DFT results

We ran r²SCAN+SOC on hole carriers in GaIrTiMg (F-43m) (remark: The undoped crystal's own electrons and holes change the coefficient by 10 μV/K or more up to 10¹⁸ per cm³ at 900 K, and the second set's often at heavier doping and lower temperature too. Those values hang on the gap, and on giving electrons and holes the same relaxation time. HSE06 gives these bands a gap of 1.49 eV) and found that its maximum S²σ/τ at room temperature for abs(S) ≥ 100 μV/K is 19 ×10¹⁰ W/(m K² s).